Simulation summary

Within DFT-r2SCAN, a neutral oxygen vacancy defect (v_O) (5-fold site) in NaMgBO3 (No. 15) (36-atom simulation cell, with respect to the elemental phases) is found to have a formation energy of 6.80 eV.
Within DFT (LDA), neutral phosphorus on the aluminum site (P_Al) (3-fold site) in Al2NP (No. 160) (28-atom simulation cell, with respect to the elemental phases) is found to have a formation energy of 2.99 eV.
A neutral tellurium vacancy defect (v_Te) (site 1 of 3) in Mo4S4SeTe3 (No. 156) (36-atom simulation cell, with respect to the elemental phases) was studied in DFT (LDA) (remark: doubtful: it includes the strain energy of another functional's geometry), where its formation energy equals 1.99 eV.
Within DFT-PBEsol, a neutral germanium vacancy defect (v_Ge) in GeSiO4 (No. 65) (24-atom simulation cell, with respect to the elemental phases) (remark: doubtful: it includes the strain energy of another functional's geometry) is found to have a formation energy of 10.17 eV.
Neutral sulfur on the tungsten site (S_W) (next to 3 S and 3 Se) in W2SSe3 (No. 156) (24-atom simulation cell, with respect to the elemental phases) was studied in DFT-PBE (remark: doubtful: it includes the strain energy of another functional's geometry), where its formation energy equals 5.91 eV.
A neutral Al vacancy in Ga3AlAs4 (I222) (under +0.5% of biaxial strain in the (100) plane, 32-atom cell, from the pure elements) was studied in rev-vdW-DF2 (remark: doubtful: it includes the strain energy of another functional's geometry), where its formation energy equals 3.29 eV.
Within DFT-PBEsol, neutral gallium on the aluminum site (Ga_Al) in ZnAlGaSe4 (No. 82) (35-atom simulation cell, with respect to the elemental phases) is found to have a formation energy of 0.61 eV.
Within DFT-PBEsol, a neutral tungsten vacancy defect (v_W) in W2MoCrN4 (No. 164) (32-atom simulation cell, with respect to the elemental phases) (remark: doubtful) is found to have a formation energy of 0.99 eV.
Within MACE-MPA-0 (machine-learned potential), a neutral oxygen vacancy defect (v_O) (site 1 of 2) in BaO2 (No. 62) (24-atom cell, O-rich growth conditions) is found to have a formation energy of 0.99 eV.
The neutral tantalum self-interstitial (Ta_i) in TaAl (No. 123) (32-atom cell, Ta-rich growth conditions) was studied in DFT (LDA) (remark: doubtful: it includes the strain energy of another functional's geometry), where its formation energy equals 3.56 eV.
Within PET-OMat-S+D3(BJ) (machine-learned potential), neutral magnesium on the zinc site (Mg_Zn) in MgZnO2 (No. 156) (36-atom simulation cell, with respect to the elemental phases) is found to have a formation energy of -2.52 eV.
The neutral phosphorus self-interstitial (P_i) in α-CdP2 (24-atom cell, Cd-rich growth conditions) was studied in DFT-PBE, where its formation energy equals 2.10 eV.